First-principles data

We ran r2SCAN+rVV10 on KTe2I8 [C2/m] and found that its occupied I 5p band center relative to the Fermi level is -2.08 eV. When orthorhombic CuY4Te [No. 62] is calculated with r2SCAN, the Fermi-level density of states g(E_F) in the presence of SOC is 0.71 per eV per atom. We ran r2SCAN on tetragonal Zn3Cu4Mg [No. 123] and found that its interband ε_2 at 3 eV is 13 and its interband ε_2 at 5 eV is 4.8. We ran r2SCAN on PtIn2 [C2/m] and found that its average net Bader charge per Pt atom is -1.17 e and its average net Bader charge per In atom is 0.59 e. We ran r2SCAN on Pd5Au5Al2 [C2/m] and found that its Fermi-level density of states g(E_F) in the presence of SOC is 0.34 per eV per atom. We ran r2SCAN+U on trigonal TiNiAsO6 [No. 163] and found that its elastic modulus c11 is 326 GPa, its elastic modulus c12 is 146 GPa, its elastic modulus c13 is 95.3 GPa, its elastic modulus c33 is 207 GPa, its elastic modulus c44 is 74.6 GPa and its elastic modulus c15 is -7.0 GPa. When NaLi2TlCl6 [R3] is calculated with HSE06, the computed energy band gap is 3.5 eV. When monoclinic PaLi2NaS4 [No. 10] is calculated with r2SCAN, the electron band mass is 8.20 m₀. We ran r2SCAN+rVV10 on monoclinic Rb2SiSeS2 [No. 12] and found that its ΔE(VB1–VB2) is 0.07 eV. When monoclinic NiCaSi [No. 12] is calculated with r2SCAN, the absorption cross section per unit volume of a small sphere in water from 400 to 700 nm is 25 μm²/μm³ and the absorption cross section per unit volume of a small sphere in water from 700 to 1350 nm is 6.7 μm²/μm³. When monoclinic AuMg3Sr [No. 11] is calculated with r2SCAN, the unscreened Drude plasma energy is 4.37 eV, the smallest principal value of unscreened ħω_p is 3.87 eV, the energy of the lowest-lying plasmon is 9.27 eV, the Q_LSP (−ε′/ε″) at 633 nm is 1.1, the solar absorptance α_s (opaque) is 25 % and the visible transmittance T_vis at a film thickness of 10 nm is 32 %. When Tl2Pb7 [P-31m] is calculated with r2SCAN, the ħω_p is 7.29 eV, the √⟨v_F²⟩ is 11.3 ×10⁵ m/s, the figure of merit ρ_0λ is 10.8 ×10⁻¹⁶ Ω m², the ħω_p,min is 7.20 eV, the maximum Drude plasma frequency is 7.33 eV and the resistivity scaling figure of merit ρλ for the best axis is 10.7 ×10⁻¹⁶ Ω m².